## In3GaO6 (R-3), (10-11) surface, ending in half a plane of Ga over O, from the bulk band edges
DFT-HSE06 results
EA: 4.76 eV

## Gd3BiO7(1 0 2) (No. 2), outermost layer 3 O, subsurface 3 O and O, from the bulk band edges
DFT-r2SCAN results
EA: 4.60 eV

## AuInO2(11-20) (No. 166), outermost layer AuInO2, subsurface AuInO2, from the bulk band edges
DFT-HSE06 results
EA: 3.98 eV

## Ba3In4O9(01-12) (No. 155), outermost layer O, subsurface Ba, from the bulk band edges
DFT-r2SCAN results
EA: 2.34 eV

## rhombohedral barium titanate(11-20) (No. 160), outermost layer a half-occupied layer of O, subsurface BaTiO, from the bulk band edges
DFT-HSE06 results
EA: 2.98 eV
measured: BaTiO3 (phase not stated): electron affinity = 3.82 eV (conduction band minimum relative to vacuum)

## MgSb4Te7(0001) (No. 164), outermost layer Te, subsurface Sb, Te and Mg, from the bulk band edges
r²SCAN+rVV10 results
EA: 4.18 eV

## W2Se3S(0001) (No. 187), outermost layer Se, subsurface W, Se, Se, W, Se and Se, from the bulk band edges
r²SCAN+rVV10 results
EA: 4.48 eV

## double perovskite NaNd2IrO6(0 0 1), outermost layer 1.5 O (out of 2 O), subsurface NaIr, from the bulk band edges
DFT-r2SCAN results
remark: 4f levels left out
EA: 4.49 eV